Computed values

Compound, System, Method, Remark, Result
intact Si–N bond near the interface between Si₃N₄ and Si(001), "1.8 Å into the amorphous Si3N4 from interface 1, total charge 0, reaction: among the atoms of Si-N + H2O, a step that breaks Si-N and O-H and forms Si-O and N-H", RPBE, one path at one site in one model; a more direct path may be much lower; not checked against measurements, apparent reaction barrier measured from the isolated neutral site and gaseous H₂O 2.09 eV
a regular Al-O bond near the interface of Al2O3 on 4H-SiC(0001), "1.3 Å into the amorphous Al2O3 from interface 1, the Si face, (0001), of 4H-SiC against Al2O3, total charge 0, reaction: Al-O + H2O → Al-OH + H-O", r2SCAN, one path at one site in one model; an end point may not be fully relaxed; r2SCAN's zero-point terms may not suit the hybrids; not checked against measurements, apparent reaction barrier measured from the isolated neutral site and gaseous H₂O 0.82 eV
a regular Ge-O bond near the interface of GeO2 on Ge(001), "1.4 Å into the amorphous GeO2 from interface 1, total charge 0, reaction: among the atoms of Ge-O + H2O, a step that breaks Ge-O and O-H and forms Ge-O and O-H", HISS, "one path at one site in one model; a more direct path may be much lower; more than one step, with one saddle converged; not checked against measurements", apparent reaction barrier measured from the isolated neutral site and gaseous H₂O 0.68 eV
an O vacancy near the interface of amorphous SiO2 on monolayer MoS2, "3.2 Å into the amorphous SiO2 from interface 1, total charge 0, reaction: Si-Si + H2O → Si-OH + H-Si", HSE06+D3(BJ), one path at one site in one model; an end point may not be fully relaxed; may include a change elsewhere in the stack; not checked against measurements, "apparent reaction barrier measured from the isolated neutral site and gaseous H₂O 0.58 eV; final-state energy on the reaction path, measured from the unreacted neutral site and isolated H₂O -1.85 eV"